Simulation summary

We ran PBEsol on Ge substituting for As (next to 1 Ga and 3 In) in InGaAs2 (P3m1) (1 in 18) and found that its lattice constant a is 4.134 Å, its c-axis length is 6.887 Å, its average distance from the dopant site to its 4 nearest neighbors is 2.538 Å and its volume change per atom is -0.051 %.

When oxygen at the nitrogen position (next to 6 Sc) in Sc3Y2N5 (#139) (x_O = 10%) is calculated with PBEsol, the lattice constant a is 3.287 Å, the c-axis length is 23.05 Å, the average distance from the dopant site to its 6 nearest neighbors is 2.302 Å and the volume change per atom is -0.631 %.

When lead monoselenide (#63) is calculated with rev-vdW-DF2, the lattice constant a is 4.282 Å, the lattice parameter b is 11.99 Å, the c-axis length is 4.473 Å, the mass per unit volume is 8.280 g/cm³, the average nearest-neighbour interatomic distance is 2.846 Å and the average interlayer spacing is 5.994 Å. When PbSe (Fm-3m) is measured, the density is 8.1 g/cm³ (300 K).

When antimony at the tellurium position in alpha-germanium(II) telluride (#160) (site fraction 1/16) is calculated with PBEsol, the lattice constant a is 4.137 Å, the c-axis length is 10.41 Å, the average distance from the dopant site to its 6 nearest neighbors is 2.885 Å and the volume change per atom is -1.277 %.

We ran PBE+D3(BJ) on aluminum at the tin position in berndtite (stannic sulfide) (#164) (biaxial ε∥ = -1.6% on (0001), doping level 1/18) and found that its lattice constant a is 3.609 Å, its c-axis length is 5.822 Å, its average distance from the dopant site to its 6 nearest neighbors is 2.451 Å and its volume change per atom is -1.109 %.

When rubidium at the potassium position in TiNaKF6 (#216) (site fraction 1/4) is calculated with PBE, the lattice constant a is 8.441 Å, the average distance from the dopant site to its 12 nearest neighbors is 3.028 Å and the volume change per atom is 0.937 %.

When GaScCu2O4 (#164) is calculated with PBEsol, the lattice constant a is 3.092 Å and the c-axis length is 11.39 Å.

When yttrium(III) phosphide (#225) is calculated with PBEsol, the lattice constant a is 5.601 Å, the mass per unit volume is 4.532 g/cm³, the average nearest-neighbour interatomic distance is 2.800 Å and the shortest interatomic contact is 2.800 Å. Experiment gives it a = 5.661 Å (NaCl type) and a density of 4.32 g/cm³ (X-ray).